Computed values

According to hybrid DFT (HSE06), a Pb-for-Mo substitution (Pb_Mo) in tetragonal BaMoO4 (site fraction 1/4) has a computed highest occupied to lowest unoccupied eigenvalue gap of 2.731 eV, a M_tot per cell of 2 μB and a largest local spin magnetic moment μ_spin of 0.903 μB.
At the LC-ωPBE level, a P-for-O substitution (P_O) in GeO (Pca21) (site fraction 1/16) shows a computed highest occupied to lowest unoccupied eigenvalue gap of 5.340 eV, a M_tot per cell of 1 μB and a largest local spin magnetic moment μ_spin of 0.276 μB.
According to r2SCAN+D3(BJ), a F-for-O substitution (F_O) (site 1 of 3) in CdO (R3m) (site fraction 1/12) has a computed highest occupied to lowest unoccupied eigenvalue gap of 0.000 eV.
According to DFT (r2SCAN), a Cr-for-vanadium substitution (Cr_V) in Ta6NbVC4 (P3m1) (site fraction 1/4) (remark: doubtful: the moment doesn't fit the electron count, so bands are partly filled on this k-mesh) has a computed highest occupied to lowest unoccupied eigenvalue gap of 0.000 eV.
According to HISS, an O-for-F substitution (O_F) (site 2 of 3) in CsY2F7 (Cmmm) (site fraction 1/21) has a computed highest occupied to lowest unoccupied eigenvalue gap of 5.235 eV, a M_tot per cell of 1 μB and a largest local spin magnetic moment μ_spin of 0.900 μB.
According to DFT-LDA, Cd2Sn2PSb3 (C2) (remark: doubtful: the k-points may have missed a band edge, or a crossing of bands) has a computed highest occupied to lowest unoccupied eigenvalue gap of 0.107 eV.
According to hybrid DFT (HSE06), a Mn-for-Ir substitution (Mn_Ir) in NaPbIrH6 (F-43m) (site fraction 1/4) has a computed highest occupied to lowest unoccupied eigenvalue gap of 1.605 eV, a M_tot per cell of 2 μB and a largest local spin magnetic moment μ_spin of 2.176 μB.
At the hybrid DFT (HSE06) level, a Sc-for-Ba substitution (Sc_Ba) in Ruddlesden-Popper Ba2SnO4 (I4/mmm) (site fraction 1/10) (remark: doubtful: a missing or small moment may come from starting with too little spin, or none) shows a computed highest occupied to lowest unoccupied eigenvalue gap of 0.000 eV.
According to r2SCAN+D3(BJ)-ATM, TiSn3SSe7 (Pm) has a computed highest occupied to lowest unoccupied eigenvalue gap of 0.000 eV.
At the vdW-DF-C09 level, Sr4HfCoO8 (Cmmm) shows a computed highest occupied to lowest unoccupied eigenvalue gap of 0.000 eV.
At the optB88-vdW level, antiperovskite Ca3SnO shows a computed highest occupied to lowest unoccupied eigenvalue gap of 0.000 eV.
At the HISS level, a Sb-for-Te substitution (Sb_Te) (site 1 of 2) in Ag2Ga2STe3 (C2) (site fraction 1/12) shows a computed highest occupied to lowest unoccupied eigenvalue gap of 0.794 eV, a M_tot per cell of 1 μB and a largest local spin magnetic moment μ_spin of 0.295 μB.
According to optPBE-vdW, CdHg3STe3 (R3m) has a computed highest occupied to lowest unoccupied eigenvalue gap of 0.000 eV.
At the rVV10 level, an In-for-Hf substitution (In_Hf) in HfZr2SnSe8 (P-3m1) (site fraction 1/4) shows a computed highest occupied to lowest unoccupied eigenvalue gap of 0.000 eV.
According to DFT (PBEsol), an In-for-Mn substitution (In_Mn) in cubic perovskite TlMnCl3 (Pm-3m) (site fraction 1/6) has a computed highest occupied to lowest unoccupied eigenvalue gap of 0.000 eV.
According to DFT-LDA, substitutional Bi (Bi_Si) in Si-III (site fraction 1/64) has a computed highest occupied to lowest unoccupied eigenvalue gap of 0.000 eV.